Simulation summary

When thulium palladium silicide (TmPd2Si) in Pnma, orthorhombic is calculated with DFT-r2SCAN, the elastic constant C11 is 197 GPa, the elastic constant C12 is 117 GPa, the elastic constant C13 is 109 GPa, the elastic constant C22 is 252 GPa, the elastic constant C23 is 95.6 GPa and the elastic constant C33 is 201 GPa.
When magnesium copper arsenide (MgCuAs) in P4/nmm, tetragonal is calculated with DFT-r2SCAN, the elastic constant C11 is 164 GPa, the elastic constant C12 is 20.9 GPa, the elastic constant C13 is 67.8 GPa, the elastic constant C33 is 142 GPa, the elastic constant C44 is 52.6 GPa and the elastic constant C66 is 14.4 GPa.
When calcium gold germanide (CaAu2Ge2) in I4/mmm, tetragonal is calculated with DFT-r2SCAN, the elastic constant C11 is 126 GPa, the elastic constant C12 is 47.5 GPa, the elastic constant C13 is 71.8 GPa, the elastic constant C33 is 139 GPa, the elastic constant C44 is 22.6 GPa and the elastic constant C66 is 5.2 GPa.
We ran r²SCAN+rVV10 on C24H22Na2O12P4 in P-1, triclinic and found that its elastic constant C11 is 38.2 GPa, its elastic constant C12 is 20.4 GPa, its elastic constant C13 is 24.3 GPa, its elastic constant C22 is 44.9 GPa, its elastic constant C23 is 16.9 GPa and its elastic constant C33 is 96.9 GPa.
We ran DFT-r2SCAN on ScPtGaAl intermetallic in C2/m, monoclinic and found that its elastic constant C44 is 95.3 GPa, its elastic constant C55 is 72.1 GPa, its elastic constant C66 is 51.1 GPa, its elastic constant C15 is -2.1 GPa, its elastic constant C25 is 6.4 GPa and its elastic constant C35 is 1.8 GPa.
When Li3Y(BO3)2 in P21/c, monoclinic is calculated with DFT-r2SCAN, the elastic constant C11 is 170 GPa, the elastic constant C12 is 78.9 GPa, the elastic constant C13 is 53.5 GPa, the elastic constant C22 is 116 GPa, the elastic constant C23 is 51.2 GPa and the elastic constant C33 is 158 GPa.
We ran DFT-r2SCAN on molybdenum gallium carbide (Mo2GaC) in C2/m, monoclinic and found that its elastic constant C11 is 353 GPa, its elastic constant C12 is 119 GPa, its elastic constant C13 is 165 GPa, its elastic constant C22 is 326 GPa, its elastic constant C23 is 104 GPa and its elastic constant C33 is 368 GPa.
We ran DFT-r2SCAN on Ca2LaCu2GaO7 in P1, triclinic and found that its elastic constant C24 is 5.5 GPa, its elastic constant C25 is 0.7 GPa, its elastic constant C26 is 2.2 GPa, its elastic constant C34 is 2.8 GPa, its elastic constant C35 is -1.2 GPa and its elastic constant C36 is 4.2 GPa.
When Ca2Pt2In3 in C2/m is calculated with DFT-r2SCAN, the elastic constant C11 is 103 GPa, the elastic constant C12 is 54.0 GPa, the elastic constant C13 is 45.1 GPa, the elastic constant C22 is 133 GPa, the elastic constant C23 is 76.0 GPa and the elastic constant C33 is 130 GPa.
When SrAuZn intermetallic in Pnma, orthorhombic is calculated with DFT-r2SCAN, the elastic constant C44 is 25.9 GPa, the elastic constant C55 is 20.7 GPa and the elastic constant C66 is 15.4 GPa.
When Tb2Cu(SO4)2(OH)4 in P21/c is calculated with DFT-r2SCAN, the elastic constant C44 is 41.3 GPa, the elastic constant C55 is 30.1 GPa, the elastic constant C66 is 33.0 GPa, the elastic constant C15 is 10.0 GPa, the elastic constant C25 is 2.9 GPa and the elastic constant C35 is -1.0 GPa.
When Cr2AsP in Pmmn, orthorhombic is calculated with DFT-r2SCAN, the elastic constant C11 is 195 GPa, the elastic constant C12 is 82.5 GPa, the elastic constant C13 is 51.6 GPa, the elastic constant C22 is 172 GPa, the elastic constant C23 is 86.9 GPa and the elastic constant C33 is 152 GPa.
When cesium strontium bromide (Cs4Sr3Br10) in I4/mmm, tetragonal is calculated with r²SCAN+rVV10, the elastic constant C11 is 45.2 GPa, the elastic constant C12 is 3.9 GPa, the elastic constant C13 is 5.9 GPa, the elastic constant C33 is 37.0 GPa, the elastic constant C44 is 3.6 GPa and the elastic constant C66 is 4.7 GPa.
When scandium nickel silicide (Sc2NiSi3) in Fmmm, orthorhombic is calculated with DFT-r2SCAN, the elastic constant C11 is 152 GPa, the elastic constant C12 is 49.7 GPa, the elastic constant C13 is 50.2 GPa, the elastic constant C22 is 283 GPa, the elastic constant C23 is 107 GPa and the elastic constant C33 is 286 GPa.
When Zr3NiIrPtAl3 in P-6, hexagonal is calculated with DFT-r2SCAN, the elastic constant C11 is 251 GPa, the elastic constant C12 is 94.3 GPa, the elastic constant C13 is 146 GPa, the elastic constant C33 is 194 GPa and the elastic constant C44 is 102 GPa.
When NbMnNiPt intermetallic in Pmmm, orthorhombic is calculated with DFT-r2SCAN, the elastic constant C44 is 130 GPa, the elastic constant C55 is 141 GPa and the elastic constant C66 is 140 GPa.
When CrAsSe4 in C2/m, monoclinic is calculated with r²SCAN+rVV10, the elastic constant C11 is 37.9 GPa, the elastic constant C12 is 33.0 GPa, the elastic constant C13 is 39.1 GPa, the elastic constant C22 is 80.5 GPa, the elastic constant C23 is 43.5 GPa and the elastic constant C33 is 89.7 GPa.
When bismuth iron vanadium oxide (BiFeVO5) in P-1, triclinic is calculated with r²SCAN+U, the elastic constant C24 is 4.5 GPa, the elastic constant C25 is 4.4 GPa, the elastic constant C26 is 4.3 GPa, the elastic constant C34 is 2.6 GPa, the elastic constant C35 is -19.5 GPa and the elastic constant C36 is 11.1 GPa.
We ran r²SCAN+rVV10 on BaSrIrGa intermetallic in R3m, rhombohedral and found that its elastic constant C11 is 63.1 GPa, its elastic constant C12 is 39.6 GPa, its elastic constant C13 is 9.5 GPa, its elastic constant C33 is 29.7 GPa, its elastic constant C44 is 3.0 GPa and its elastic constant C14 is 1.5 GPa.
When niobium iridium silicide (NbIrSi) in Pnma, orthorhombic is calculated with DFT-r2SCAN, the elastic constant C44 is 143 GPa, the elastic constant C55 is 145 GPa and the elastic constant C66 is 152 GPa.
We ran DFT-r2SCAN on titanium niobium germanide (Ti3Nb3Ge2) in R32, rhombohedral and found that its elastic constant C11 is 228 GPa, its elastic constant C12 is 109 GPa, its elastic constant C13 is 129 GPa, its elastic constant C33 is 207 GPa, its elastic constant C44 is 72.8 GPa and its elastic constant C14 is 13.3 GPa.
When Sn4TeSeS2 in P2/m, monoclinic is calculated with r²SCAN+rVV10, the elastic constant C46 is 22.5 GPa.
We ran DFT-r2SCAN on Sr2AgZn3 in Cm and found that its elastic constant C11 is 62.8 GPa, its elastic constant C12 is 32.1 GPa, its elastic constant C13 is 23.8 GPa, its elastic constant C22 is 77.0 GPa, its elastic constant C23 is 30.9 GPa and its elastic constant C33 is 61.5 GPa.
We ran r²SCAN+rVV10 on SbTeSe4 in P2/m and found that its elastic constant C44 is 6.8 GPa, its elastic constant C55 is 10.9 GPa, its elastic constant C66 is 23.7 GPa, its elastic constant C15 is 3.5 GPa, its elastic constant C25 is -2.2 GPa and its elastic constant C35 is 0.8 GPa.